According to r2SCAN+rVV10 shifted to the HSE06 gap, monoclinic PbBAsS4 [P21, No. 4] has a refractive index at 589 nm (perpendicular to the ab plane) of 2.67, a refractive index at 589 nm (along a) of 2.90 and a refractive index at 589 nm (along b) of 3.25.
According to r2SCAN+rVV10 shifted to the HSE06 gap, monoclinic C3H5N4NaO6 [P21/c, No. 14] has a refractive index at 589 nm (at 29° from a) of 1.46, a refractive index at 589 nm (along b) of 1.76 and a refractive index at 589 nm (at 33° from c) of 1.81.
According to r2SCAN+U shifted to the HSE06 gap, triclinic nickel niobate (NiNb2O6) [P1, No. 1] has a refractive index at 589 nm (at 24° from c) of 2.20, a refractive index at 589 nm (at 55° from b) of 2.47 and a refractive index at 589 nm (at 51° from a) of 2.52.
At the r2SCAN shifted to the HSE06 gap with spin–orbit coupling level, tetragonal AgGaAt4 [I-4, No. 82] shows a refractive index at 589 nm (across c) of 2.86 and a refractive index at 589 nm (along c) of 2.93.
According to r2SCAN shifted to the HSE06 gap, La5MgRe3O16 [P-1] has a refractive index at 589 nm (at 52° from b) of 2.01, a refractive index at 589 nm (at 30° from c) of 2.83 and a refractive index at 589 nm (at 39° from a) of 2.89.
At the r2SCAN shifted to the HSE06 gap level, K2HfTe3O12 [R-3m] shows a refractive index at 589 nm (across c) of 1.82 and a refractive index at 589 nm (along c) of 1.86.
At the r2SCAN+rVV10 shifted to the HSE06 gap level, CdSe [Pmmn] shows a refractive index at 589 nm (along a) of 2.64, a refractive index at 589 nm (along b) of 2.83 and a refractive index at 589 nm (along c) of 2.66. In experiments on CdSe (P63mc), the refractive index is 2.4685 (at 4000 nm, along c, 298 K). In experiments on CdSe (hexagonal, P63mc), the refractive index is 2.4682 (single crystal, at 2000 nm, in the basal plane, 298 K).
At the r2SCAN shifted to the HSE06 gap with spin–orbit coupling level, rhombohedral BiSiSe3 [R-3, No. 148] shows a refractive index at 589 nm (across c) of 4.31 and a refractive index at 589 nm (along c) of 3.90.
At the r2SCAN+rVV10 shifted to the HSE06 gap level, rhombohedral RbK2AsCl6 [R3, No. 146] shows a refractive index at 589 nm (across c) of 1.84 and a refractive index at 589 nm (along c) of 1.83.
According to r2SCAN+U shifted to the HSE06 gap, monoclinic Li3Mo(PO4)2 [C2/m, No. 12] has a refractive index at 589 nm (at 20° from c) of 1.80, a refractive index at 589 nm (along b) of 1.84 and a refractive index at 589 nm (at 20° from a) of 1.84.
At the r2SCAN+rVV10 shifted to the HSE06 gap level, monoclinic K3In2I5 [C2/m, No. 12] shows a refractive index at 589 nm (at 54° from c) of 2.13, a refractive index at 589 nm (at 25° from a) of 2.21 and a refractive index at 589 nm (along b) of 2.21.
At the r2SCAN+U shifted to the HSE06 gap level, triclinic KSn2MoF8 [P-1, No. 2] shows a refractive index at 589 nm (at 32° from a) of 1.71, a refractive index at 589 nm (at 34° from b) of 1.76 and a refractive index at 589 nm (nearly perpendicular to the ab plane) of 2.00.
At the r2SCAN shifted to the HSE06 gap with spin–orbit coupling level, KBi [P21/c] shows a refractive index at 589 nm (along b) of 2.13, a refractive index at 589 nm (at 31° from a) of 2.76 and a refractive index at 589 nm (at 54° from c) of 3.07.
At the r2SCAN+rVV10 shifted to the HSE06 gap level, RbPbIBr2 [P4/mbm] shows a refractive index at 589 nm (across c) of 2.17 and a refractive index at 589 nm (along c) of 2.76.
According to r2SCAN+rVV10 shifted to the HSE06 gap, monoclinic Ca6Te5 [C2/m, No. 12] has a refractive index at 589 nm (along b) of 1.71, a refractive index at 589 nm (nearly perpendicular to the ab plane) of 2.08 and a refractive index at 589 nm (at 10° from a) of 2.33.
According to r2SCAN+rVV10 shifted to the HSE06 gap, rhombohedral Sr14Sn3P12 [R3, No. 146] has a refractive index at 589 nm (across c) of 3.46 and a refractive index at 589 nm (along c) of 3.53.
At the r2SCAN shifted to the HSE06 gap level, Na8CmSi6O18 [R-3m] shows a refractive index at 589 nm (across c) of 2.35 and a refractive index at 589 nm (along c) of 1.79.
At the r2SCAN+rVV10 shifted to the HSE06 gap level, C8H8N6O3 [P-1] shows a refractive index at 589 nm (at 26° from b) of 1.51, a refractive index at 589 nm (at 37° from a) of 1.93 and a refractive index at 589 nm (nearly perpendicular to the ab plane) of 2.27.
According to r2SCAN shifted to the HSE06 gap, tetragonal SrBi2O4 [I41, No. 80] has a refractive index at 589 nm (across c) of 2.26 and a refractive index at 589 nm (along c) of 2.20.
According to r2SCAN+U+rVV10 shifted to the HSE06 gap, triclinic Ni(H3PO4)2(H2PO4)2 [P-1, No. 2] has a refractive index at 589 nm (at 34° from c) of 1.55, a refractive index at 589 nm (at 23° from b) of 1.59 and a refractive index at 589 nm (at 31° from a) of 1.61.
According to r2SCAN shifted to the HSE06 gap, Ca4OCl6 [P63mc] has a refractive index at 589 nm (across c) of 1.80 and a refractive index at 589 nm (along c) of 1.81.
At the r2SCAN+rVV10 shifted to the HSE06 gap level, C40H28O2P2 [P-1] shows a refractive index at 589 nm (at 53° from c) of 1.83, a refractive index at 589 nm (at 35° from b) of 1.95 and a refractive index at 589 nm (at 42° from a) of 2.32.
According to r2SCAN shifted to the HSE06 gap, orthorhombic SrLa2O4 [Pnma, No. 62] has a refractive index at 589 nm (along a) of 2.01, a refractive index at 589 nm (along b) of 2.04 and a refractive index at 589 nm (along c) of 2.01.
At the r2SCAN+rVV10 shifted to the HSE06 gap level, monoclinic Cs3LaEr2Se6 [C2/m, No. 12] shows a refractive index at 589 nm (perpendicular to the ab plane) of 2.34, a refractive index at 589 nm (along b) of 2.44 and a refractive index at 589 nm (along a) of 2.44.
According to r2SCAN+rVV10 shifted to the HSE06 gap, trigonal RbKSn2As2 [P3m1, No. 156] has a refractive index at 589 nm (across c) of 4.03 and a refractive index at 589 nm (along c) of 2.92.
At the r2SCAN+rVV10 shifted to the HSE06 gap level, monoclinic KLiTlBr3 [P21/m, No. 11] shows a refractive index at 589 nm (at 20° from c) of 1.81, a refractive index at 589 nm (along b) of 1.83 and a refractive index at 589 nm (at 25° from a) of 1.87.
At the r2SCAN shifted to the HSE06 gap level, SrZnF5 [C2/c] shows a refractive index at 589 nm (along c) of 0.51, a refractive index at 589 nm (perpendicular to the bc plane) of 2.80 and a refractive index at 589 nm (along b) of 3.14.
According to r2SCAN+rVV10 shifted to the HSE06 gap, monoclinic Y2In3PuTe6 [C2/m, No. 12] has a refractive index at 589 nm (along b) of 3.69, a refractive index at 589 nm (at 7° from a) of 3.66 and a refractive index at 589 nm (nearly perpendicular to the ab plane) of 3.94.
At the r2SCAN+rVV10 shifted to the HSE06 gap level, Cs3AgMg2Cl8 [P-3m1] shows a refractive index at 589 nm (across c) of 1.65 and a refractive index at 589 nm (along c) of 1.68.
According to r2SCAN+rVV10 shifted to the HSE06 gap, hexagonal YScH2Br4 [P-6m2, No. 187] has a refractive index at 589 nm (across c) of 2.29 and a refractive index at 589 nm (along c) of 2.16.
At the r2SCAN shifted to the HSE06 gap level, rhombohedral Na3U3NpN8 [R-3m, No. 166] shows a refractive index at 589 nm (across c) of 2.75 and a refractive index at 589 nm (along c) of 2.13.
According to r2SCAN shifted to the HSE06 gap, monoclinic CuCd2TeO6 [C2/m, No. 12] has a refractive index at 589 nm (at 5° from a) of 2.06, a refractive index at 589 nm (nearly perpendicular to the ab plane) of 2.25 and a refractive index at 589 nm (along b) of 2.29.